compound  case  functional  remark  E_vac − E_VBM averaged over both surfaces [eV]  electron affinity referenced to the mean vacuum level of the two surfaces [eV]  computed band gap (counting any surface states) [eV]
a free-standing (100) film of 6 cation layers cut from antipolar orthorhombic (Pbca) Hf0.5Zr0.5O2  indexed on a 10.0 × 5.2 × 5.1 Å cell, Hf and Zr in alternate planes, with 2 × (O added as a peroxide) on each face per 27 Å² cell  r2SCAN+rVV10  not checked against measurements; the k-mesh can miss a band edge  8.00  4.88  3.13